Simulation summary

Q: What does PET-OMat-S+D3(BJ) (machine-learned potential) give for ordered Ba₀.₈₇₅Ca₀.₁₂₅O [#187] (remark: doubtful: the cell and its end members may not have kept one structure)?
A: The energy of mixing from BaO and CaO in the P63/mmc structure is 49.83 meV/atom.